First-principles data

monoclinic (P21/c) ZrO2 with Gd on 6.25% of the cation sites and compensating vacancies on 1.56% of the O sites, clamped to the polar phase's (111) plane at +3% biaxial strain, in its own lowest orientation, one quasi-random Zr30Gd2O63 cell; r2SCAN+rVV10; density 6.034 g cm⁻³; effective polar phonon frequency 330 cm-1
amorphous SiO2 with a methylated surface, used as a model of SiOCH, having 2.8 Si-CH3 and 1.4 OH per square nanometer, pyridine adsorbed, 1.45 nm² supercell; transition-state theory on r2SCAN+rVV10 (remark: not checked against measurements; one patch of a glass that a learned potential made; the slab may have a lower form); kB T² d ln k_des/dT for molecular desorption at 250 °C 0.74 eV; log10 of the pre-exponential factor for molecular desorption in s⁻¹ at 250 °C 16.6; log10 of the rate coefficient for molecular desorption in s⁻¹ at 150 °C 7.7; log10 of the rate coefficient for molecular desorption in s⁻¹ at 250 °C 9.4; log10 of the rate coefficient for molecular desorption in s⁻¹ at 350 °C 10.6; log10 of the rate coefficient for molecular desorption in s⁻¹ at 450 °C 11.4
one Bi atom on free-standing monolayer 1H-WS2 with two S vacancies, one in each face and as close as they can be, where it lands, in a periodic sheet of 79 atoms; HSE06+rVV10 on r2SCAN+rVV10 geometries; E_HOMO − E_vac (atom side) -5.72 eV; LUMO energy relative to the vacuum level on the atom's side -5.00 eV
Nb(110) whose terrace holds 3.3 Br atoms per nm², etch step *NbBr2 + *Br → NbBr3(g) (the Nb is an adatom, and takes Br from the terrace), 1.23 nm² surface cell; transition-state theory on rev-vdW-DF2//r2SCAN+rVV10 (remark: not checked against measurements; the products lie above the transition state); base-10 logarithm of the rate constant over the barrier, in s⁻¹, at 25 °C 6.2; base-10 logarithm of the rate constant over the barrier, in s⁻¹, at 250 °C 9.1; base-10 logarithm of the rate constant over the barrier, in s⁻¹, at 600 °C 10.7
O-vacancy defect near the interface between HfO2 and Si(001), interface no. 2, lower (001) face of Si/amorphous HfO2, 5.2 Å from the interface into the HfO2, site coordinated by 3 Hf; TASK (remark: one site in one model; one charge is only metastable; the glass itself may hold the carrier; the defect moves or rebonds away from this site; a nearby site is lower; a lower structure may be missing; the same calculation in HSE06 missed its lab check); defect level (+2/0) above EV of silicon 1.56 eV
180° domain wall parallel to (11-20) in Al0.833Y0.167N (wurtzite, P6_3mc), armchair inversion domain boundary, single random configuration of 240 sites; HSE06 on r2SCAN+rVV10 geometries (remark: not checked against measurements); domain-wall energy 233 mJ/m²; mean areal energy barrier for flat-wall motion over one step 241 mJ/m²
surface reaction CH2* + O* ⟶ CH* + OH* on the Co(0001) slab; rev-vdW-DF2 (remark: this method missed its lab check); barrier height from the separately adsorbed reactants 1.09 eV
Heusler Cu2InSc, r2SCAN lattice parameters and atomic positions; PBEsol + Boltzmann transport with a constant mean free path (remark: the same calculation in r2SCAN missed its lab check; the mean Hall coefficient's sign depends on the scattering that is assumed); ordinary Hall coefficient R0 in the weak-field limit at 295 K (negative for electron-like carriers) 1.61 ×10⁻¹⁰ m³/C